Relaxed structures from a DFT study of H on As's site in Ga3AlAs4 (P-43m)

They can include metastable forms and reference structures, such as a clean host or a free molecule. Learned potentials proposed many of the starting structures, and made any amorphous part.

A periodic cell (Al6As23Ga18H, charge +1, atomic moments summing to 0.5 μB), relaxed in r2SCAN with forces of up to 0.27 eV/Å left:
48
Lattice="-5.6712 -5.6712 5.6712 -5.6712 5.6712 5.6712 -5.6712 0 -11.3425" pbc="T T T"
As -7.131 1.378 -7.08
As -9.911 -1.47 -7.041
Al -11.318 0.001 -5.691
Al -5.633 0.035 -5.675
Ga -8.551 2.849 -5.687
Al -11.361 -5.577 -5.561
Ga -8.466 -2.916 -5.604
H -10.625 -4.611 -4.506
As -7.035 -1.401 -4.28
As -9.916 1.412 -4.266
Ga -8.451 0.019 -2.889
Ga -11.345 2.841 -2.881
Ga -2.799 -0.001 -2.826
Ga -11.59 -2.64 -2.658
As -9.852 -1.436 -1.465
As -9.938 4.271 -1.453
As -7.02 -4.196 -1.425
As -4.224 -1.397 -1.41
As -15.619 -1.335 -1.361
As -12.721 1.421 -1.446
As -7.071 1.428 -1.435
Al -11.288 0.023 -0.059
Ga -8.478 -2.845 0.015
Al -5.658 0.018 0
Ga -8.474 2.85 -0.016
As -12.691 -1.443 1.331
As -9.883 -4.252 1.419
As -7.067 -1.412 1.407
As -1.432 -1.417 1.415
As -9.895 1.424 1.396
As -4.266 1.434 1.447
As -7.07 4.27 1.407
Ga -11.305 -2.841 2.833
Ga -5.667 -2.827 2.848
Ga -2.873 -0.051 2.83
Ga -8.48 0.005 2.822
Ga -11.276 2.886 2.802
Ga -5.669 2.877 2.868
Ga -13.896 -0.194 3
As -9.913 -1.403 4.24
As -7.075 -4.244 4.259
As -7.074 1.42 4.251
Ga -8.535 -2.867 5.648
Al -11.309 0.001 5.676
Ga -8.49 2.833 5.661
As -7.131 -1.392 7.037
As -9.92 1.441 7.085
Ga -8.522 0.027 8.522

A periodic cell (Al12As47Ga36H, charge +2), relaxed in r2SCAN with forces of up to 0.15 eV/Å left:
96
Lattice="5.6712 11.3425 5.6712 5.6712 5.6712 -11.3425 -5.6712 11.3425 -5.6712" pbc="T T T"
As 1.368 15.556 -12.756
Ga 2.853 14.155 -11.33
Al 0.008 17.024 -11.328
Ga 2.82 19.834 -11.302
As 4.209 9.944 -9.984
As -1.427 15.592 -9.952
As 1.403 12.752 -9.94
As 4.248 15.599 -9.928
As 1.409 18.42 -9.912
As 4.25 21.266 -9.934
Ga 5.636 25.491 -8.554
Ga 2.807 11.361 -8.494
Ga 0.014 14.203 -8.535
Ga 5.67 14.193 -8.502
Ga 2.84 17.01 -8.498
Ga 5.66 19.839 -8.516
Ga 2.824 22.679 -8.52
Ga 5.38 8.763 -8.262
As 4.209 7.041 -7.081
As 1.393 9.92 -7.102
As 7.119 9.934 -7.087
As -1.406 12.71 -7.137
As 4.252 12.762 -7.1
As 1.413 15.595 -7.087
As 7.086 15.605 -7.089
As 4.248 18.43 -7.091
As 1.413 21.268 -7.095
As 7.072 21.266 -7.102
As 4.244 24.095 -7.102
Ga -2.589 14.432 -5.967
Ga 2.812 8.532 -5.661
Al 0.019 11.353 -5.667
Al 5.663 11.364 -5.665
Ga 2.842 14.183 -5.676
Ga 8.514 14.194 -5.685
Al 0.011 17.035 -5.684
Al 5.659 17.011 -5.681
Ga 2.822 19.842 -5.682
Ga 8.471 19.817 -5.711
Al 5.655 22.678 -5.69
Al -5.613 11.418 -5.621
H -4.654 12.387 -4.668
As 1.407 7.081 -4.272
As -1.409 9.886 -4.308
As 4.26 9.924 -4.261
As 1.435 12.749 -4.266
As 7.099 12.769 -4.269
As 4.253 15.597 -4.263
As 9.945 15.624 -4.28
As 7.07 18.429 -4.265
As 4.246 21.264 -4.274
As -1.412 15.605 -4.229
As 1.406 18.439 -4.247
Ga 2.852 5.69 -2.867
Ga 0.043 14.163 -2.856
Ga 5.664 14.171 -2.852
Ga 2.829 17.008 -2.852
Ga 8.472 16.984 -2.878
Ga 5.647 19.841 -2.853
Ga 2.797 22.654 -2.876
Ga 0.017 8.484 -2.823
Ga 5.67 8.512 -2.833
Ga 2.849 11.338 -2.835
Ga -0.01 19.864 -2.833
Ga -2.583 11.062 -2.588
As 1.361 4.274 -1.465
As -1.43 7.071 -1.434
As 4.246 7.091 -1.423
As 1.418 9.927 -1.427
As -1.403 12.789 -1.407
As 4.256 12.759 -1.427
As 1.412 15.596 -1.427
As 7.073 15.592 -1.429
As -1.419 18.432 -1.422
As 4.244 18.424 -1.43
As 1.396 21.292 -1.403
Al 0.007 5.701 0.004
Ga 2.845 8.521 -0.005
Al 0.023 11.33 0.018
Al 5.666 11.339 -0.017
Ga 2.83 14.168 -0.018
Ga 8.493 14.17 -0.026
Al -0.013 17 -0.018
Al 5.657 17.006 -0.02
Ga 2.792 19.82 -0.038
As 1.409 7.114 1.405
As 4.258 9.933 1.41
As 1.424 12.763 1.419
As 7.08 12.758 1.396
As 4.244 15.594 1.396
As 1.404 18.413 1.401
Ga 2.82 5.719 2.816
Ga 2.84 11.334 2.836
Ga 5.635 14.146 2.796
Ga 2.821 16.994 2.816
As 4.264 12.749 4.26

A periodic cell (Al12As47Ga36H), relaxed in r2SCAN:
96
Lattice="5.6712 11.3425 5.6712 5.6712 5.6712 -11.3425 -5.6712 11.3425 -5.6712" pbc="T T T"
Ga 0.022 14.219 -14.156
As 1.504 15.776 -12.958
As 4.236 24.074 -12.754
Ga 2.835 14.264 -11.45
Al 0.041 16.974 -11.384
Ga 2.832 19.813 -11.389
Al -0.04 11.365 -11.326
Al 5.677 22.688 -11.327
Al 5.502 5.817 -11.184
As 4.189 9.939 -10
As 1.422 12.808 -9.979
As 4.228 21.258 -9.958
H 5.794 7.085 -9.921
As -1.4 15.584 -9.931
As 4.256 15.601 -9.95
As 1.418 18.41 -9.943
As 7.072 18.425 -9.934
As 7.082 24.115 -9.91
Ga 5.447 8.402 -8.612
Ga 2.818 11.364 -8.534
Ga 0.005 14.178 -8.495
Ga 5.659 14.151 -8.539
Ga 2.839 17.005 -8.516
Ga 8.479 16.995 -8.514
Ga 0.011 19.822 -8.507
Ga 5.635 19.841 -8.524
Ga 2.833 22.677 -8.52
Ga 8.494 22.681 -8.499
Ga -2.847 11.348 -8.443
As 7.052 9.78 -7.229
As 4.198 7.003 -7.074
As 1.462 9.886 -7.108
As -1.369 12.726 -7.059
As 4.253 12.741 -7.104
As 1.427 15.597 -7.078
As 7.059 15.577 -7.104
As 4.239 18.424 -7.083
As 9.868 18.453 -7.101
As 1.418 21.262 -7.082
As 7.017 21.289 -7.102
As 4.242 24.121 -7.098
Al 5.665 11.252 -5.752
Al 0.064 11.291 -5.699
Ga 8.473 14.148 -5.691
Ga 2.838 14.159 -5.667
Al 5.656 16.998 -5.68
Ga 2.829 19.846 -5.652
Ga 8.421 19.855 -5.71
Ga -2.842 8.542 -5.64
Ga 2.831 8.458 -5.637
Al 0.021 17.006 -5.635
Ga -2.747 13.768 -5.276
As -1.368 9.931 -4.269
As 4.265 9.893 -4.261
As 7.058 12.7 -4.297
As 4.248 15.588 -4.256
As 7.054 18.419 -4.256
As 1.425 7.016 -4.194
As 1.429 12.743 -4.247
As -1.364 15.55 -4.226
As 9.863 15.563 -4.228
As 1.408 18.464 -4.191
As 4.228 21.278 -4.226
Ga -2.758 11.73 -3.251
Ga 5.646 14.133 -2.856
Ga -2.828 16.96 -2.863
Ga 0.04 2.839 -2.771
Ga 0.004 8.492 -2.823
Ga 2.848 11.321 -2.84
Ga 0.082 14.207 -2.778
Ga 2.859 17.026 -2.819
Ga 8.426 16.961 -2.824
Ga 5.658 19.848 -2.831
Ga 2.846 5.558 -2.737
Ga -0.01 19.905 -2.745
As -1.384 12.766 -1.453
As -1.405 7.063 -1.417
As 4.275 7.057 -1.398
As 1.441 9.9 -1.413
As 4.253 12.732 -1.406
As 1.477 15.621 -1.367
As 7.034 15.553 -1.4
As 4.248 18.451 -1.388
As 1.365 21.399 -1.257
As 1.508 4.049 -1.218
Al 0.041 5.619 -0.025
Ga 2.854 8.48 0.012
Al 0.005 11.328 -0.032
Al 5.678 11.333 0.017
Ga 2.867 14.168 0.034
Ga 8.494 14.165 0.018
Al 5.652 17.004 0.026
As 1.423 7.058 1.409
As 4.256 9.921 1.435
As 7.086 12.745 1.447
As 4.274 15.585 1.469

A periodic cell (Al12As47Ga36H, charge -2), relaxed in r2SCAN:
96
Lattice="5.6712 11.3425 5.6712 5.6712 5.6712 -11.3425 -5.6712 11.3425 -5.6712" pbc="T T T"
Al 0.495 17.791 -16.514
H 1.842 17.467 -15.161
Ga -0.024 14.225 -14.188
Ga 2.828 22.601 -14.183
Ga 2.885 16.823 -14.125
As 4.253 12.757 -12.757
As 4.239 18.385 -12.772
As 4.25 24.093 -12.759
As 1.419 15.532 -12.679
Ga 2.837 8.553 -11.37
Ga 2.783 19.841 -11.409
Al 5.66 11.326 -11.35
Ga 2.85 14.135 -11.292
Al -0.016 17.012 -11.339
Al 5.688 17.01 -11.322
Al 5.67 22.696 -11.339
As 4.221 21.255 -9.968
As 4.226 9.954 -9.922
As 1.401 12.743 -9.908
As 7.094 12.738 -9.918
As -1.416 15.591 -9.919
As 4.272 15.59 -9.899
As 1.416 18.422 -9.922
As 7.082 24.13 -9.928
Ga 5.604 8.148 -8.874
Ga 2.878 5.636 -8.488
Ga -2.82 11.307 -8.458
Ga 2.835 11.344 -8.502
Ga 0.001 14.175 -8.497
Ga 5.716 14.18 -8.486
Ga 2.833 17.009 -8.49
Ga 0.001 19.842 -8.497
Ga 5.647 19.854 -8.533
Ga 2.834 22.685 -8.519
Ga 8.491 22.697 -8.52
Ga 8.601 17.059 -8.409
As 6.994 9.769 -7.248
As 4.239 7.09 -7.062
As 1.422 9.919 -7.084
As -1.394 12.763 -7.1
As 4.272 12.757 -7.084
As 1.407 15.604 -7.061
As 7.13 15.616 -7.053
As 4.258 18.426 -7.082
As 1.415 21.27 -7.082
As 7.053 21.28 -7.115
As 4.244 24.113 -7.098
As 10.047 18.474 -6.963
Ga 2.842 8.501 -5.666
Ga -2.851 8.554 -5.692
Al 0 11.341 -5.686
Al 5.724 11.281 -5.748
Ga -3.205 13.82 -5.732
Ga 2.843 14.17 -5.667
Al 5.696 17.029 -5.651
Ga 2.808 19.817 -5.66
Al 5.65 22.686 -5.678
Ga 8.638 14.272 -5.623
Al -0.078 16.953 -5.615
As 1.428 7.072 -4.264
As 4.278 9.931 -4.263
As 1.417 12.749 -4.252
As 7.132 12.765 -4.309
As -1.578 15.441 -4.345
As 4.258 15.599 -4.255
As 10.119 15.8 -4.288
As 4.236 21.251 -4.268
As -1.34 9.862 -4.25
As 1.36 18.437 -4.206
As 7.124 18.436 -4.244
Ga 5.678 14.146 -2.861
Ga -0.069 14.17 -2.886
Ga 5.678 19.844 -2.852
Ga -0.032 2.883 -2.831
Ga 2.836 5.671 -2.833
Ga 0.046 8.467 -2.816
Ga 2.851 11.338 -2.836
Ga 2.821 17.012 -2.835
Ga 0.042 19.943 -2.704
As 1.417 4.282 -1.441
As 4.255 7.084 -1.396
As 1.442 9.92 -1.395
As 4.257 12.754 -1.41
As 1.369 15.584 -1.447
As 7.072 15.578 -1.432
As 4.24 18.443 -1.425
As 1.376 21.47 -1.221
Ga 2.855 8.508 0.047
Al 5.69 11.358 0.026
Ga 2.806 14.185 -0.021
Ga 8.487 14.17 0.011
Al 5.661 17.016 -0.02
As 4.225 15.611 1.384
As 4.285 9.948 1.46
As 1.451 12.751 1.453
As 7.094 12.763 1.459

A periodic cell (Al12As47Ga36H, charge -1, atomic moments summing to 0.5 μB), relaxed in r2SCAN:
96
Lattice="5.6712 11.3425 5.6712 5.6712 5.6712 -11.3425 -5.6712 11.3425 -5.6712" pbc="T T T"
Al 0.401 17.614 -16.562
Ga -0.011 14.205 -14.179
Ga 2.827 22.642 -14.182
As 4.254 24.108 -12.755
As 1.418 15.524 -12.679
Al 5.652 11.347 -11.356
Ga 2.791 19.829 -11.413
Ga 2.847 14.135 -11.284
Al -0.006 17.013 -11.347
As 4.219 21.253 -9.976
As 4.22 9.953 -9.949
As 1.394 12.739 -9.892
As -1.412 15.586 -9.927
As 4.27 15.592 -9.903
As 1.416 18.423 -9.929
Ga 5.669 8.254 -8.878
Ga 2.86 5.65 -8.493
Ga -2.831 11.323 -8.47
Ga 2.838 11.338 -8.491
Ga -0.013 14.182 -8.473
Ga 5.711 14.184 -8.49
Ga 2.833 17.012 -8.497
Ga 0.003 19.845 -8.507
Ga 5.641 19.852 -8.539
Ga 2.83 22.679 -8.528
Ga 8.492 22.691 -8.52
As 7.019 9.794 -7.243
As 4.282 7.091 -7.119
As 1.42 9.915 -7.085
As -1.439 12.76 -7.061
As 4.27 12.762 -7.088
As 1.408 15.611 -7.059
As 7.12 15.623 -7.06
As 4.252 18.43 -7.083
As 1.413 21.27 -7.088
As 7.047 21.278 -7.118
As 4.241 24.105 -7.104
As 10.029 18.457 -6.982
Ga -2.842 8.539 -5.682
Ga 2.871 8.505 -5.689
Al 0.002 11.338 -5.675
Al 5.719 11.298 -5.748
Ga -3.141 13.978 -5.672
Ga 2.841 14.174 -5.668
Al 5.687 17.032 -5.655
Ga 2.813 19.831 -5.663
Ga 8.498 19.883 -5.711
Al 5.65 22.688 -5.675
Ga 8.621 14.275 -5.64
Al -0.058 16.986 -5.625
As 1.453 7.063 -4.279
As -1.325 9.843 -4.256
As 4.284 9.937 -4.271
As 1.419 12.751 -4.256
As 7.135 12.772 -4.311
As -1.544 15.491 -4.313
As 4.257 15.6 -4.258
As 10.095 15.775 -4.263
As 4.236 21.26 -4.258
As 7.115 18.441 -4.25
As 1.37 18.455 -4.203
H -3.871 11.661 -3.911
Ga -0.058 14.16 -2.877
Ga 5.677 14.151 -2.866
Ga 2.856 5.666 -2.836
Ga 0.064 8.457 -2.822
Ga -2.8 11.117 -2.814
Ga 2.851 11.337 -2.842
Ga 2.819 17.01 -2.84
Ga 5.671 19.843 -2.849
Ga 0.029 19.95 -2.714
As -1.458 12.703 -1.464
As 1.392 4.285 -1.448
As -1.422 7.092 -1.422
As 4.257 7.091 -1.403
As 1.444 9.919 -1.403
As 4.258 12.757 -1.419
As 1.373 15.582 -1.447
As 7.076 15.58 -1.434
As 4.237 18.436 -1.426
As 1.393 21.46 -1.23
Ga 2.856 8.513 0.04
Al 0.001 11.336 -0.003
Al 5.687 11.359 0.014
Ga 2.808 14.18 -0.025
Ga 8.49 14.169 0.002
Al -0.004 17.019 -0.004
Al 5.665 17.014 -0.02
As 1.418 7.077 1.416
As 1.434 12.751 1.435
As 7.09 12.766 1.447
As 4.226 15.607 1.383
As 1.41 18.447 1.411
As 4.284 9.953 1.451
Ga 5.632 14.208 2.831
Ga 2.907 11.381 2.908

A periodic cell (Al12As47Ga36H, charge +1, atomic moments summing to 0.5 μB), relaxed in r2SCAN:
96
Lattice="5.6712 11.3425 5.6712 5.6712 5.6712 -11.3425 -5.6712 11.3425 -5.6712" pbc="T T T"
As 1.401 15.575 -12.768
Ga 2.802 19.829 -11.357
Ga 2.875 14.154 -11.337
Al 0.01 17.016 -11.331
Al 5.591 5.841 -11.187
As 4.226 9.93 -9.996
As 4.236 21.256 -9.962
H 6.001 7.068 -9.867
As 1.428 12.752 -9.941
As -1.402 15.58 -9.94
As 4.274 15.595 -9.928
As 1.424 18.415 -9.919
Ga 5.509 8.395 -8.617
Ga 2.845 11.339 -8.508
Ga -2.835 11.354 -8.486
Ga 0.029 14.188 -8.511
Ga 5.692 14.164 -8.517
Ga 2.853 17.006 -8.501
Ga 0.008 19.846 -8.508
Ga 5.646 19.842 -8.529
Ga 2.829 22.671 -8.53
Ga 5.658 25.489 -8.534
As 7.073 9.794 -7.229
As 4.217 7.028 -7.082
As 1.425 9.913 -7.104
As 4.271 12.748 -7.104
As -1.379 12.753 -7.105
As 1.432 15.604 -7.08
As 7.089 15.596 -7.089
As 4.254 18.431 -7.087
As 9.919 18.473 -7.086
As 1.42 21.267 -7.091
As 7.042 21.282 -7.112
As 4.236 24.1 -7.1
Al 5.688 11.272 -5.752
Ga 2.836 8.509 -5.673
Al 0.044 11.361 -5.694
Ga 2.856 14.174 -5.68
Ga 8.506 14.166 -5.69
Al 0.022 17.029 -5.654
Al 5.669 17.011 -5.678
Ga 2.833 19.85 -5.668
Ga 8.448 19.861 -5.708
Al 5.649 22.693 -5.674
Ga -2.825 14.099 -5.643
As 1.44 7.052 -4.27
As -1.359 9.886 -4.304
As 4.276 9.911 -4.277
As 1.451 12.748 -4.261
As 7.083 12.718 -4.304
As -1.395 15.579 -4.27
As 4.258 15.597 -4.262
As 7.076 18.427 -4.259
As 9.909 15.595 -4.24
As 1.414 18.472 -4.212
As 4.239 21.276 -4.249
Ga 5.659 14.139 -2.869
Ga 0.05 14.192 -2.869
Ga -2.821 16.984 -2.866
Ga 0.016 2.852 -2.842
Ga 2.866 5.65 -2.828
Ga 0.052 8.464 -2.83
Ga 2.861 11.323 -2.846
Ga 2.841 17.019 -2.841
Ga 8.454 16.975 -2.83
Ga 5.659 19.849 -2.848
Ga 0.004 19.913 -2.767
Ga -2.543 11.092 -2.61
As 1.446 4.226 -1.406
As -1.405 7.069 -1.436
As 4.275 7.082 -1.415
As 1.447 9.909 -1.421
As 4.261 12.74 -1.423
As -1.359 12.789 -1.401
As 1.434 15.595 -1.417
As 7.046 15.566 -1.424
As -1.42 18.421 -1.425
As 4.241 18.447 -1.417
As 1.391 21.405 -1.288
Al 0.032 5.663 -0.025
Ga 2.864 8.496 0.011
Al 0.051 11.321 0.017
Al 5.684 11.342 0
Ga 2.85 14.169 -0.01
Ga 8.494 14.175 -0.006
Al -0.007 17 -0.019
Al 5.651 17.009 -0.009
Ga 2.798 19.853 -0.008
As 1.432 7.076 1.407
As 4.272 9.934 1.426
As 1.438 12.764 1.428
As 7.091 12.757 1.421
As 4.252 15.595 1.415
As 1.41 18.414 1.404
Ga 2.85 11.331 2.848
Ga 2.827 17.002 2.828

A periodic cell (Al6As23Ga18H, charge +2), relaxed in r2SCAN:
48
Lattice="-5.6712 -5.6712 5.6712 -5.6712 5.6712 5.6712 -5.6712 0 -11.3425" pbc="T T T"
As -7.105 -1.401 -9.895
As -7.123 1.384 -7.089
Ga -8.195 -2.548 -5.987
Al -5.629 0.049 -5.672
Ga -8.53 2.86 -5.693
Al -11.424 -5.507 -5.514
H -10.878 -4.265 -4.272
As -9.898 1.408 -4.282
As -7.031 -1.401 -4.241
Ga -11.484 -2.909 -2.923
Ga -8.507 0.003 -2.852
Ga -11.303 2.836 -2.904
Ga -2.814 -0.028 -2.816
Ga -5.628 2.8 -2.839
As -9.918 -1.526 -1.544
As -12.698 1.381 -1.472
As -7.036 -4.22 -1.41
As -4.252 -1.42 -1.417
As -7.074 1.401 -1.438
As -9.936 4.235 -1.412
As -15.633 -1.287 -1.289
Al -11.273 -0.037 -0.061
Ga -8.507 -2.832 -0.012
Al -5.664 0.009 0.011
Ga -8.451 2.816 0.009
As -9.869 -4.26 1.42
As -12.692 -1.459 1.35
As -7.08 -1.425 1.398
As -9.877 1.374 1.38
As -7.067 4.269 1.422
As -4.28 1.458 1.452
Ga -5.698 -2.882 2.801
Ga -8.474 -0.016 2.837
Ga -2.884 -0.006 2.832
Ga -11.264 2.799 2.794
Ga -5.677 2.899 2.901
Ga -13.848 -0.299 3.1
As -9.932 -1.408 4.236
As -4.328 -1.432 4.249
As -7.11 -4.229 4.266
As -7.082 1.426 4.262
Ga -8.557 -2.833 5.652
Al -11.302 -0.001 5.689
Al -5.691 0.017 5.692
Ga -8.493 2.846 5.659
As -7.137 -1.413 7.056
As -9.897 1.427 7.088
Ga -8.54 -0.009 8.524

A periodic cell (Al6As23Ga18H, charge +2), relaxed in r2SCAN with forces of up to 0.13 eV/Å left:
48
Lattice="-5.6712 -5.6712 5.6712 -5.6712 5.6712 5.6712 -5.6712 0 -11.3425" pbc="T T T"
As -7.079 1.358 -7.076
Ga -8.196 -2.57 -5.964
Al -11.324 0.02 -5.679
Al -5.587 -0.011 -5.669
Ga -8.473 2.823 -5.654
As -9.91 1.412 -4.273
As -7.039 -1.405 -4.232
As -12.759 4.216 -4.228
H -9.633 -4.983 -4.016
Ga -8.494 0.028 -2.861
Ga -2.813 -0.029 -2.841
Ga -11.294 2.824 -2.842
Ga -11.609 -2.557 -2.562
As -12.727 1.355 -1.462
As -15.54 -1.449 -1.44
As -9.856 -1.409 -1.406
As -4.24 -1.434 -1.432
As -7.065 1.406 -1.436
As -9.898 4.242 -1.442
Ga -8.466 -2.895 -0.01
Al -11.309 -0.006 0.026
Al -5.663 -0.026 -0.023
Ga -8.467 2.83 -0.023
As -9.891 -4.254 1.43
As -12.736 -1.43 1.4
As -7.073 -1.443 1.39
As -9.884 1.419 1.399
As -4.259 1.412 1.394
As -7.069 4.258 1.398
Ga -14.265 -0.023 2.7
Ga -5.663 -2.864 2.789
Ga -11.325 -2.841 2.832
Ga -8.487 -0.025 2.806
Ga -2.841 0.017 2.788
Ga -11.307 2.787 2.834
Ga -5.681 2.826 2.81
As -9.905 -1.423 4.23
As -4.277 -1.414 4.219
As -12.82 1.38 4.15
As -7.072 1.401 4.231
As -7.041 -4.252 4.269
Ga -8.526 -2.863 5.646
Al -11.373 -0.018 5.596
Ga -8.498 2.81 5.632
Al -5.755 5.49 5.561
As -7.107 -1.406 7.036
As -9.954 1.408 7.027
Ga -8.553 0.021 8.452

A periodic cell (Al6As23Ga18H), relaxed in r2SCAN with forces of up to 0.12 eV/Å left:
48
Lattice="-5.6712 -5.6712 5.6712 -5.6712 5.6712 5.6712 -5.6712 0 -11.3425" pbc="T T T"
Ga -8.482 -0.044 -8.489
As -7.097 1.359 -7.048
Ga -8.239 -2.705 -5.869
Al -5.569 -0.027 -5.699
Ga -8.469 2.826 -5.68
Al -11.338 0.001 -5.644
Al -10.985 -5.478 -5.227
As -9.899 1.408 -4.26
As -7.007 -1.43 -4.243
As -12.669 4.284 -4.217
H -11.099 -3.929 -4.075
Ga -11.54 -2.865 -2.892
Ga -8.498 -0.033 -2.864
Ga -5.626 2.776 -2.852
Ga -2.715 -0.028 -2.77
Ga -11.299 2.822 -2.818
As -9.915 -1.542 -1.539
As -12.711 1.325 -1.456
As -9.855 4.274 -1.503
As -4.212 -1.442 -1.42
As -7.053 1.362 -1.432
As -15.603 -1.355 -1.304
Ga -8.467 -2.92 -0.082
Ga -8.453 2.849 -0.053
Al -11.276 -0.111 -0.043
Al -5.634 -0.031 0.017
As -9.883 1.393 1.343
As -9.829 -4.302 1.44
As -12.682 -1.49 1.387
As -7.08 -1.475 1.383
As -4.225 1.411 1.445
As -7.027 4.25 1.403
Ga -14.398 0.037 2.338
Ga -5.696 -2.901 2.832
Ga -8.488 -0.026 2.79
Ga -11.293 2.76 2.84
Ga -5.63 2.868 2.877
As -12.849 1.315 4.066
As -9.896 -1.452 4.226
As -7.056 1.396 4.232
As -4.287 -1.471 4.275
As -6.922 -4.32 4.407
Ga -8.471 -2.863 5.649
Al -11.358 0 5.572
Ga -8.427 2.854 5.665
As -9.934 1.434 7.035
As -7.167 -1.36 7.076
Ga -8.594 -0.005 8.501

A periodic cell (Al6As23Ga18H, charge -2), relaxed in r2SCAN with forces of up to 0.16 eV/Å left:
48
Lattice="-5.6712 -5.6712 5.6712 -5.6712 5.6712 5.6712 -5.6712 0 -11.3425" pbc="T T T"
As -6.958 -1.258 -9.93
Ga -8.534 -0.086 -8.412
As -7.188 1.386 -6.971
As -9.883 -1.563 -6.944
Al -11.314 -0.042 -5.667
Al -11.108 -5.286 -5.603
Al -5.74 -0.109 -5.642
Ga -8.549 2.868 -5.59
Ga -8.918 -3.758 -5.384
As -7.221 -1.624 -4.325
As -9.964 1.412 -4.198
As -4.298 1.376 -4.245
H -11.064 -4.085 -3.926
Ga -8.482 -0.086 -2.893
Ga -11.477 -2.975 -2.811
Ga -5.682 -2.807 -2.83
Ga -14.135 -0.008 -2.797
Ga -2.825 0.014 -2.823
Ga -5.685 2.843 -2.841
Ga -11.336 2.909 -2.778
As -9.916 -1.542 -1.483
As -9.853 4.423 -1.52
As -15.619 -1.357 -1.35
As -4.23 -1.406 -1.402
As -12.725 1.387 -1.381
As -7.105 1.397 -1.439
Al -11.294 -0.078 -0.051
Ga -8.518 2.903 -0.068
Ga -8.499 -2.895 0.001
Al -5.675 0.014 0.004
As -12.744 -1.385 1.441
As -7.11 -1.407 1.412
As -9.917 1.434 1.383
As -7.065 4.263 1.43
As -4.257 1.393 1.473
Ga -14.176 0.419 2.56
Ga -8.511 0.031 2.838
Ga -5.677 -2.769 2.878
Ga -5.658 2.856 2.883
As -7.092 -4.229 4.253
As -9.93 -1.409 4.273
As -12.682 1.413 4.303
As -7.077 1.421 4.292
Ga -8.523 -2.852 5.684
Al -11.284 0.037 5.727
Ga -8.426 2.913 5.726
As -7.103 -1.441 7.098
As -9.871 1.473 7.149

A periodic cell (Al6As23Ga18H, charge -2), relaxed in r2SCAN with forces of up to 0.12 eV/Å left:
48
Lattice="-5.6712 -5.6712 5.6712 -5.6712 5.6712 5.6712 -5.6712 0 -11.3425" pbc="T T T"
Ga -8.489 -0.074 -8.332
As -6.955 1.461 -7.194
As -9.857 -1.532 -6.842
Al -5.635 0.007 -5.718
Ga -8.424 2.792 -5.713
Al -11.33 0.009 -5.624
Al -11.317 5.598 -5.433
Ga -8.657 -3.168 -4.956
As -7.036 -1.375 -4.219
As -12.765 -1.349 -4.19
As -9.887 1.443 -4.218
As -12.817 4.177 -4.155
Ga -11.055 -3.007 -3.321
Ga -5.627 -2.781 -2.803
Ga -8.453 0.021 -2.789
Ga -2.766 0.04 -2.755
Ga -14.135 0.052 -2.734
Ga -11.329 2.823 -2.731
As -9.902 -1.462 -1.49
As -9.83 4.399 -1.547
As -4.212 -1.385 -1.361
As -7.048 1.458 -1.362
As -15.585 -1.393 -1.348
As -12.798 1.477 -1.241
Al -11.283 -0.034 -0.056
Ga -8.476 -2.816 -0.018
Ga -8.511 2.932 -0.031
Al -5.646 0.025 0.067
As -9.873 -4.255 1.441
As -12.682 -1.445 1.378
H -15.794 0.162 1.38
As -9.901 1.448 1.401
As -7.066 4.283 1.448
As -7.052 -1.424 1.473
As -4.22 1.396 1.518
Ga -14.166 0.266 2.381
Ga -11.305 -2.828 2.849
Ga -8.482 0.032 2.843
Ga -5.642 2.87 2.876
Ga -5.621 -2.805 2.969
As -12.746 1.427 4.213
As -9.904 -1.399 4.288
As -7.066 1.438 4.282
As -7.007 -4.259 4.413
Al -11.349 0.038 5.679
Ga -8.517 2.814 5.723
Ga -8.484 -2.797 5.764
As -9.945 1.427 7.151
